{"formula": "C16H40CuN14", "sg": "#87", "xc": "r²SCAN+rVV10", "single-crystal elastic constant C16 [GPa]": 1.3}
{"formula": "Rb3TlNp2Te6", "sg": "C2/m", "xc": "r²SCAN+rVV10", "mean Bader atomic volume of rubidium [Å3]": 30.3, "mean Bader atomic volume of thallium [Å3]": 30.6, "mean Bader atomic volume of neptunium [Å3]": 23.4, "mean Bader atomic volume of tellurium [Å3]": 49.5}
{"formula": "IrTh2I2", "sg": "#12", "xc": "r²SCAN+rVV10", "unscreened Drude plasma frequency ħω_p [eV]": 2.33, "minimum unscreened plasma energy over polarizations [eV]": 0.55, "lowest plasmon energy [eV]": 15.13, "α_s (opaque sample) [%]": 66, "daylight transmittance of a 10 nm film [%]": 59, "width of the hyperbolic frequency range [eV]": 0.11}
{"formula": "Tl2FePu3O12", "sg": "C2/m", "xc": "r²SCAN", "formation energy relative to the convex hull [meV atom⁻¹]": 139, "cohesion energy [eV per atom]": 5.03, "volumetric mass density [g/cm^3]": 7.44, "formation energy with SOC [eV per atom]": -2.171}
{"formula": "AlZn16Ca2", "sg": "#160", "xc": "r²SCAN", "width of the hyperbolic frequency range [eV]": 0.00, "mean interband ε″ (800–2500 nm)": 59}
{"formula": "Ru5WY2B2", "sg": "#127", "xc": "r²SCAN", "450 nm reflectance [%]": 55, "550 nm reflectance [%]": 55, "633 nm reflectance [%]": 53, "650 nm reflectance [%]": 53}
{"formula": "VPbTlO5", "sg": "#15", "xc": "r²SCAN", "V–O nearest-neighbor distance [Å]": 1.70, "Tl–O nearest-neighbor distance [Å]": 2.05, "Pb–O nearest-neighbor distance [Å]": 2.29}
{"formula": "HfCsPS5", "sg": "#2", "xc": "HSE", "theoretical E_g^dir [eV]": 3.11, "theoretical E_g^SOC [eV]": 2.98, "theoretical E_g^dir (with SOC) [eV]": 3.11}
{"formula": "Ba2AuGa5", "sg": "Cmcm", "xc": "r²SCAN", "unscreened Drude plasma frequency ħω_p [eV]": 2.74, "minimum unscreened plasma energy over polarizations [eV]": 1.97, "lowest plasmon energy [eV]": 10.89, "α_s (opaque sample) [%]": 47, "daylight transmittance of a 10 nm film [%]": 21, "width of the hyperbolic frequency range [eV]": 0.00}
{"formula": "Fe10OF19", "sg": "#38", "xc": "r²SCAN+U", "DOS effective mass m_d* of the conduction band [mₑ]": 5.8, "effective density of states for electrons at T = 300 K [cm^-3]": 3.5e+20, "energy separation to the next conduction band of the same spin [eV]": 0.00, "energy separation to the opposite-spin conduction band minimum [eV]": 2.23, "hole effective mass m_p* [mₑ]": 24, "hole DOS mass m_dh [mₑ]": 8.0}
{"formula": "MgPt6Al5", "sg": "C2/m", "xc": "r²SCAN", "Pt 5d orbital occupancy per atom": 9.1, "normalized first moment of the occupied Pt 5d projected density of states about E_F [eV]": -4.36, "Al 3p orbital occupancy per atom": 2.3, "normalized first moment of the occupied Al 3p projected density of states about E_F [eV]": -5.08}
{"formula": "ScTi3In3", "sg": "P63/m", "xc": "r²SCAN", "incompressibility [GPa]": 86}
{"formula": "TiTa2Se2S4", "sg": "P3m1", "xc": "r²SCAN+rVV10", "Ta spin moment magnitude (with SOC) [μB]": 0.29, "total spin magnetic moment with spin-orbit coupling [μB per formula unit]": 1.28}
{"formula": "Ta6TeSe2", "sg": "C2/m", "xc": "r²SCAN+rVV10", "EFG V_zz (Te) [×10²¹ V/m²]": 16.9, "tellurium electric field gradient (EFG) asymmetry parameter": 0.22}
{"formula": "Ga5Cu3La2", "sg": "#72", "xc": "r²SCAN", "La 5d orbital occupancy per atom": 2.2, "normalized first moment of the occupied La 5d projected density of states about E_F [eV]": -2.26, "La 4f orbital occupancy per atom": 0.2, "normalized first moment of the occupied La 4f projected density of states about E_F [eV]": -1.70, "Cu 3d orbital occupancy per atom": 9.7, "normalized first moment of the occupied Cu 3d projected density of states about E_F [eV]": -3.24}
{"formula": "NbTeSe4", "sg": "C2/c", "xc": "r²SCAN+rVV10", "ε′(633 nm)": 9.0, "ε_2 at 633 nm": 17}
{"formula": "AlAu2Ca", "sg": "#62", "xc": "r²SCAN", "single-crystal elastic constant C11 [GPa]": 120, "single-crystal elastic constant C12 [GPa]": 69.6, "single-crystal elastic constant C13 [GPa]": 58.3, "single-crystal elastic constant C22 [GPa]": 168, "single-crystal elastic constant C23 [GPa]": 69.3, "single-crystal elastic constant C33 [GPa]": 77.6}
{"formula": "GaVNb", "sg": "#74", "xc": "r²SCAN", "magnetic moment [μ_B/atom]": 0.00}
{"formula": "Rb3Bi3NpS8", "sg": "R-3m", "xc": "r²SCAN+rVV10", "mean Bader atomic volume of rubidium [Å3]": 28.2, "mean Bader atomic volume of bismuth [Å3]": 22.2, "mean Bader atomic volume of neptunium [Å3]": 19.2, "mean Bader atomic volume of sulfur [Å3]": 32.5}
{"formula": "C8H6O4S2W", "sg": "#2", "xc": "r²SCAN+rVV10 shifted to the HSE06 gap", "theoretical blueshift of the absorption onset from the bandgap [eV]": 0.00, "optical absorption edge at 10 μm⁻¹ (direct transitions only) [eV]": 2.66, "α_dir(589 nm) [per μm]": 0.00, "ideal solar cell efficiency for a 0.5 μm thick absorber with direct absorption only [%]": 11.9}
{"formula": "Pt4Ru2Ni3", "sg": "#12", "xc": "r²SCAN", "magnetic moment [μ_B/atom]": 0.52}
{"formula": "ZnPdTm", "sg": "#62", "xc": "r²SCAN", "450 nm reflectance [%]": 50, "550 nm reflectance [%]": 57, "633 nm reflectance [%]": 63, "650 nm reflectance [%]": 64}
{"formula": "Ga2RhSc", "sg": "#63", "xc": "r²SCAN", "single-crystal elastic constant C11 [GPa]": 206, "single-crystal elastic constant C12 [GPa]": 91.1, "single-crystal elastic constant C13 [GPa]": 113, "single-crystal elastic constant C22 [GPa]": 188, "single-crystal elastic constant C23 [GPa]": 97.3, "single-crystal elastic constant C33 [GPa]": 141}
{"formula": "CuSbTe", "sg": "#12", "xc": "r²SCAN+rVV10", "α_s (opaque sample) [%]": 58, "daylight transmittance of a 10 nm film [%]": 23, "width of the hyperbolic frequency range [eV]": 0.00, "mean interband ε″ (800–2500 nm)": 4.7}
{"formula": "Sn5RhLa", "sg": "#123", "xc": "r²SCAN", "theoretical band-gap energy [eV]": 0.00}
{"formula": "ZrPu2Tl3Te6", "sg": "#12", "xc": "r²SCAN+rVV10", "saturation magnetic polarisation J_s [T]": 0.32}
{"formula": "HfGa", "sg": "Cmcm", "xc": "r²SCAN", "density of states at the Fermi energy [per eV per atom]": 0.45}
{"formula": "Zr2TeSe2", "sg": "#71", "xc": "r²SCAN+rVV10", "shear modulus G [GPa]": 42.2, "Young's modulus [GPa]": 104, "Poisson ratio (ν)": 0.24, "volumetric mass density [g/cm^3]": 6.26, "bulk modulus [GPa]": 64.7, "universal anisotropy factor A_U": 1.4}
{"formula": "AlPt9Mn2", "sg": "#123", "xc": "r²SCAN", "Bader partial charge averaged over Mn sites [e]": 1.12, "Bader partial charge averaged over Pt sites [e]": -0.49, "Bader partial charge averaged over Al sites [e]": 2.19}
{"formula": "Co2CaGeC", "sg": "#63", "xc": "r²SCAN", "imaginary dielectric function ε_2 (interband only) at 0.5 eV": 28, "imaginary dielectric function ε_2 (interband only) at 0.75 eV": 28, "imaginary dielectric function ε_2 (interband only) at 1 eV": 22, "imaginary dielectric function ε_2 (interband only) at 1.25 eV": 21, "imaginary dielectric function ε_2 (interband only) at 1.5 eV": 18, "imaginary dielectric function ε_2 (interband only) at 2 eV": 21}
{"formula": "C28H22Br4O4", "sg": "#2", "xc": "r²SCAN+rVV10", "m_e* at 3° from a [mₑ]": 0.60, "conduction-band effective mass at 12° from the c axis [mₑ]": 6.2}
{"formula": "Co2NiCu", "sg": "R3m", "xc": "r²SCAN", "incompressibility [GPa]": 203}